hafnium titanate (HfTiO₄) (No. 14) (+6.75% shear strain between [001] and [010]) was studied in PBEsol, where its directional harmonic mean hole mass ⟨1/mh*⟩⁻¹ equals 2.948 m0.
Rb₃K₃Ag₂O₂ (No. 99) was studied in PBE, where its density equals 3.038 g/cm3, its average distance from each atom to its closest neighbor equals 2.959 Å, its lattice constant a equals 5.543 Å and its lattice constant c equals 11.05 Å.
Within PBEsol, Rh₃Al (No. 187) (on the lattice of Co3Al) is found to have an average distance from each atom to its closest neighbor of 2.401 Å and a mean distance d_avg of the 12 nearest atoms from the Rh site of 2.520 Å.
Within r²SCAN, NbSiC₂ (No. 186) is found to have a heat of formation of -0.07 eV/atom.